r²SCAN gives a pair made of Ga-site Be and an interstitial H atom in CuAu-type In0.5Ga0.5As (In and Ga in alternate (001) planes (the real alloy is mostly random), charge 0, Cs symmetry, local vibrational mode: the 2nd highest of 6) (remark: the cell may be too small) a change in harmonic wavenumber upon deuteration at the defect's H site of -2.3 cm-1 and a H/D wavenumber ratio in the harmonic approximation on deuteration of the defect of 1.004.
r²SCAN-D4//ωB97X-D3(BJ) gives the gas-phase protolysis Ru(MeCp)2 + HI → Ru(MeCp)I + MeCpH (MeCpH: 1-methylcyclopentadiene) (remark: the same calculation in ωB97M-V missed its lab check on transition metals' reaction enthalpies) a 298 K reaction enthalpy of 162.5 kJ/mol.
ωB97M-V/SMD//B3LYP-D4 predicts that Ge–O bond cleavage in Ge(OH)3-OGe(OH)3 (a cluster model of GeO2) by HF in aqueous solution (1 further explicit water, [etchant] = 1 M, associative path, not the lowest found) (remark: this method missed its lab check) has a maximum Gibbs energy rise from the reactants or any minimum to a later transition state at 25 °C of 40.3 kJ/mol.
r²SCAN+rVV10 in VASP predicts that hexafluoroacetylacetone (enol) adsorbed on bare Al(111) (coverage 0.91 per nm², intact) (remark: this method missed its lab check) has an adsorption energy (negative if bound) of -1.84 eV.
RPBE on rescaled PBEsol geometries predicts that adsorbed atomic P on the (110) surface of molybdenum (Mo) [Im-3m] (unreconstructed vicinal (5 4 -1), [1-11] step edges, 11.5 Å wide terraces, linear coverage of one P per 8.1 Å of step, step site with Mo neighbours 2 foot, 1 terrace, 1 edge) (remark: not checked against measurements) has a ΔE vs. lowest-energy terrace site of -0.25 eV.
HISS gives V_S near the a-Al2O3/1L-MoS2 interface (1.5 Å into monolayer MoS2 from interface 1, site bonded to 3 Mo) (remark: one site in one model; a broken-symmetry spin state; the same calculation in HSE06 missed its lab check) an effective correlation energy U for defect charge q = 0 of 1.06 eV and an effective correlation energy U for defect charge q = -1 of 0.84 eV.
r²SCAN on r²SCAN+rVV10 geometries gives adsorbed atomic O on (0001) face of beta-Si3N4 with surface densities of 6.0 nm⁻² F and 6.0 nm⁻² NH (coverage = 0.67/nm2) (remark: a bond of the surface opens) a ΔVL on adsorption with respect to the adsorbate-free substrate of 0.11 eV.
CCSD(T)//ωB97X-D3(BJ) predicts that the gas-phase dissociative electron attachment e⁻ + GeEt2Cl2 → GeEtCl2⁻ + C2H5 (remark: not checked against measurements) has a thermodynamic energy threshold E_thr at 0 K of 0.44 eV.
transition-state theory with Eckart tunneling on ωB97M-V//ωB97X-D3(BJ) gives the gas-phase protolysis Hf(CH3O)(OH)3 + H2O → Hf(OH)4 + CH3OH (remark: this method missed its lab check on rates; overstated, as the saddle lies below the reactants) a log10 of the fraction of collisions leading to reaction at 100 °C (high-pressure limit) of -4.4, a log10 of the fraction of collisions leading to reaction at 200 °C (high-pressure limit) of -4.6, a log10 of the fraction of collisions leading to reaction at 300 °C (high-pressure limit) of -4.7 and a log10 of the fraction of collisions leading to reaction at 400 °C (high-pressure limit) of -4.7.
HISS predicts that one H sitting in an O vacancy of amorphous In-Si oxide having In:Si = 5:1 (mean over sites, E_F = E_CBM, vs. ½O2 and ½H2) (remark: a learned potential made the glass; not checked against measurements) has a ΔE_f (charge +1) of 3.54 eV.
optB88-vdW//rev-vdW-DF2 predicts that SiClF3(ads) → SiF3(ads) + Cl(ads) on WSi2(112) (tetragonal, Si termination, F precoverage 9.6 nm⁻²) (cell cross-section 1.24 nm^2) (remark: the same calculation in rev-vdW-DF2 missed its lab check on clean surfaces' barriers; the surface itself rearranges; the barrier may be too high, as the path starts above the reactants' lowest state; the layer rearranges into a higher form than its reference, and a lower one may exist; may include a further rebuilding of the surface) has an activation energy from the adsorbed reactant of 2.18 eV.
r²SCAN molecular dynamics predicts that one impact of a neutral 25 eV Ar atom on Cl-terminated Ge(100)-(2×1) (one Cl per dimer atom) (normal-incidence trajectory aimed 0.1 Å off the highest atom (Cl), 0.10 Å from Cl at height 2.0 Å above the top and 0.69 Å from top-level Ge, slab at 0 K) (remark: one trajectory, not a mean) has a maximum depth d_max of Ar below the topmost host atom (negative above it) of -3.17 Å, a minimum projectile–Cl distance along the trajectory of 1.57 Å, a peak recoil kinetic energy of any single Ge atom in the slab of 11.92 eV and a peak recoil kinetic energy of any single Cl atom in the slab of 11.13 eV.